Calculations on an O atom (neighbours Ga at 1.82 Å (which has 4 O), Zn at 1.98 Å (5 O), In at 2.14 Å (4 O); 2.4 Å from the defect) at an O vacancy (charge 0; the missing O was bonded to 1 In and 2 Ga; nearest metals Ga at 1.6 Å, In at 1.7 Å, Ga at 2.5 Å, Zn at 3.0 Å and Ga at 3.5 Å) in low-density a-InGaZnO4 (ρ = 5.53 g/cm³) with r2SCAN meta-GGA (remark: such values missed their lab check; a learned potential made the glass) yield a NQCC C_Q for ¹⁷O of 5.30 MHz and an electric field gradient asymmetry parameter of 0.33.
With scalar-relativistic MP2, we obtain for an isolated system of one neutral oxygen atom and one neutral krypton atom (lowest-energy electronic solution found, vs. two non-interacting atoms) (remark: not checked against measurements) a two-body interaction energy at 2.8 Å separation of 0.050 eV.